Calculated properties

| Crystal | Case | Method | Remark | Change in HfF4 height from 0 to 193.33 fs [Å] | Change in HfF4 height from 0 to 234.68 fs [Å] |
|---|---|---|---|---|---|
| fluorinated m-HfO2(001) with a bridging-F coverage of 7.6 nm⁻², subsequently modified by exchanging O for 2 F at 0.9 nm⁻² | recoil ejection of HfF4 from the surface, one trajectory at a recoil energy of 12.74 eV, collective outward-normal kick to HfF4 including bridging ligands, 3 Hf-O and 3 F-Hf surface bonds, Hf 1.70 Å below the highest atom, 1.06 nm² cell, 0 K | r2SCAN molecular dynamics | may be off, as the trajectory didn't conserve energy well | 3.51 | 4.01 |